DFT results

compound	case	method	remark	result
displacement of 2 H2O from aqueous [Ce(H2O)8]³⁺ by one C2H6O2 to form [Ce(C2H6O2)(H2O)6]³⁺	ligand, in any protonation state: ethylene glycol	ωB97M-V/SMD//B3LYP-D4 with no outer waters	this method missed its lab check; the method's mean absolute error on like measurements is 9.3 log units	common logarithm of the equilibrium binding constant at 25 °C 0.0; standard Gibbs free energy change for the reaction at 25 °C -0.2 kJ/mol
amorphous In-Ga oxide (In:Ga = 1:5)	O atom (bonded to 3 Ga; 2.73 Å from the defect) at an O vacancy (charge +2; the missing O was bonded to 3 Ga; nearest metals Ga at 1.8 Å, Ga at 2.3 Å, Ga at 2.4 Å, Ga at 2.5 Å and In at 3.5 Å)	r2SCAN meta-GGA	such values missed their lab check; a learned potential made the glass	¹⁷O quadrupolar coupling constant C_Q 6.14 MHz; electric-field-gradient (EFG) asymmetry η 0.22
monoclinic HfO2	Lu-for-Hf substitution neighboring a Nb-for-Hf substitution (Lu_{Hf}–Nb_{Hf}), charge +1, spin 1/2, about C1 symmetry, nucleus: Lu with 7 O at 2.15 to 2.33 Å, part of the defect, 2.33 Å from the atom with the most spin	DD-PBE0 on HSE06 geometries	-	N↑ − N↓ in the atom's Voronoi cell -0.002 electrons
Ti(N(CH3)2)3Cp adsorbed on Si-terminated C54-TiSi2(111) precovered with 13.2 H per nm²	periodic surface cell of 1.82 square nanometres	rev-vdW-DF2	the search may have missed a lower arrangement of the layer; may include a further rebuilding of the surface	longest titanium-nitrogen bond length in the adsorbate 1.94 Å; longest carbon-nitrogen bond length in the adsorbate 1.46 Å; longest titanium-carbon bond length in the adsorbate 2.46 Å; C–C bond length in the adsorbate 1.42 Å
pristine Pt(111)	O atom (bonded to Mo) of intact adsorbed MoO2Cl2, surface coverage 0.94 nm⁻²	r2SCAN ΔSCF on r2SCAN+rVV10 geometries	its lab check passed, but had no case like this; partly dissociated, with a bond stretched by over 18%	O 1s binding energy (referenced to the Fermi level, calibrated to one measured line) 529.53 eV
HCHO(ads) on Ru(0001) precovered with cyclopentadienyl (Cp) groups at 1.9 per nm²	periodic surface cell of 1.59 square nanometres	r2SCAN+rVV10//rev-vdW-DF2	the same calculation in rev-vdW-DF2 missed its lab check on clean surfaces	E_ads (negative if bound) -1.72 eV
surface reaction Ir(hfac)(CO)2* -> Ir(CF3C(O)CC(CF3)O)(CO)2* + H* over the (211) facet of Ir precovered with 7.7 O per nm²	1.82 nm² cell, hfac: hexafluoroacetylacetonate	r2SCAN+rVV10//rev-vdW-DF2	the same calculation in rev-vdW-DF2 missed its lab check on clean surfaces' barriers; the barrier may be far too high, as the path may not begin at the reactant's lowest pose	reaction barrier measured from the adsorbed reactant 2.48 eV; energy of the activated complex relative to the reactant in the gas phase 0.48 eV
pristine (0001) facet of β-phase Si3N4	etch step Br2(g) → Br (on 1 N and 1 Si) + Br (on 1 Si) (Br2 breaking its Br-Br bond), lateral cell size: 1.50 nm²	HSE06-D3(BJ)//r2SCAN+rVV10	not checked against measurements; the surface is metastable, as it has a lower form	ΔE_ads prior to reaction (< 0 when bound) -1.47 eV; product energy minus the sum of the isolated reactant energies -1.82 eV; E_product,min − E_reactants for the same dissociation, product bonding not necessarily as written -2.43 eV
a-InGaZnO4 terminated by OH at an areal density of 6.9 nm⁻²	band of the Al-O stretch of OH bonded to Al and In (one mode per cell) at the reacting site before the step O-AlCl2* + H2O → O-AlCl(OH)* + HCl (earlier: AlCl3 monomer binds at O-H and loses Cl as HCl), slab model with a cell area of 1.2 nm²	rev-vdW-DF2	one small patch, and a learned potential made the glass	mean bond distance of the stretching bonds 1.801 Å
SiO2(101) (α-cristobalite, 4.9 single silanols/nm²)	reaction O-Zr(NMe2)(OH)2* + H2O → O-Zr(OH)3* + HNMe2 (co-reactant's ligand exchange; following O-H* + Zr(NMe2)4 → O-Zr(NMe2)3* + HNMe2 and then O-Zr(NMe2)3* + H2O → O-Zr(NMe2)2(OH)* + HNMe2 and then O-Zr(NMe2)2(OH)* + H2O → O-Zr(NMe2)(OH)2* + HNMe2; the grafted Zr is bonded to one O and one OH of the surface), computational cell spanning 1.63 nm^2	rev-vdW-DF2//r2SCAN+rVV10	r2SCAN+rVV10 missed its lab check on barriers	barrier height ΔE‡ referenced to the adsorbed reactant state 0.36 eV; relative energy of the TS (separated reactants = 0) -0.46 eV; transition-state energy relative to the adsorbed products 1.03 eV; largest energy rise from any state to any later state along the reaction coordinate, including product desorption 0.97 eV
N2 dissociation (N2* → 2 N*) on Mo(321) with 12.6 preadsorbed NH per nm²	periodic surface cell of 1.11 square nanometres	rev-vdW-DF2	not checked against measurements	ΔE_rxn (species adsorbed separately) -1.92 eV
SiH2I adsorbed on Ni/Si-terminated NiSi(111) precovered with 1.9 acac per nm²	1.54 nm² cell, acac: acetylacetonate	rev-vdW-DF2	-	net QTAIM charge on the adsorbate -0.27 e; Δφ on adsorption 0.09 eV; wavenumber of the stiffest harmonic adsorbate mode 2125 cm^-1
amorphous In-Ga-Zn-O (In:Ga:Zn = 5:1:3)	Zn atom (bonded to 5 O; 2.49 Å from the defect) at interstitial H (charge +1; as a hydroxyl; nearest metals Zn at 2.4 Å, Zn at 2.5 Å, Zn at 2.5 Å, In at 2.6 Å and In at 2.7 Å)	r2SCAN meta-GGA	such values missed their lab check; a learned potential made the glass; the structure isn't a minimum in HSE06; includes a lasting rearrangement of the glass; the sign means little, as η is near 1	⁶⁷Zn quadrupolar coupling constant C_Q -13.4 MHz; electric-field-gradient (EFG) asymmetry η 0.99
clean GaAs(110) under +1.5% biaxial strain	reaction AsH3(g) → AsH2* + H* (dissociative adsorption; AsH2 goes to the Ga atom and H to the As atom) at two bonded surface atoms (bare Ga and bare As), 1.39 nm² simulation cell	HSE06-D3(BJ)//r2SCAN+rVV10	r2SCAN+rVV10 missed its lab check on barriers	forward reaction barrier from the adsorbed state 1.20 eV; saddle-point energy relative to the separated reactants 0.36 eV; reverse barrier height Eb,rev 1.31 eV
initially clean Al(110) with 1.1 Cl atoms added per nm²	recoil ejection of AlCl from the surface, kick along the outward normal to the group fragment of 1 Al and 1 Cl as a whole, which has 7 Al-Al bonds to the surface and whose Al lies 2.15 Å below the highest atom, 0.90 nm² cell at 0 K	r2SCAN meta-GGA	this method missed its lab check on differences between elements' cohesive energies	frozen-atom removal energy (to take neutral fragment of 1 Al and 1 Cl far away with every atom frozen) 2.42 eV
amorphous In-Ga-Zn-O (In:Ga:Zn = 3:1:2)	In atom (with a share of the trapped electrons; neighbours O at 2.08, 2.14, 2.19, 2.29 and 2.43 Å; nearest metal Ga at 2.85 Å; 2.31 Å from the defect) at an O vacancy (charge 0; the missing O was bonded to 3 In and 1 Ga; nearest metals In at 1.5 Å, Ga at 1.8 Å, In at 2.3 Å, In at 2.4 Å and Zn at 3.0 Å)	r2SCAN meta-GGA	not checked against measurements; a learned potential made the glass; it may ionize in a larger cell; with the core hole its sign may differ	initial-state In 1s core-level binding energy shift relative to the In average in the defect-free film 0.24 eV; initial-state chemical shift of the In 1s XPS binding energy from the same atom's defect-free value 0.46 eV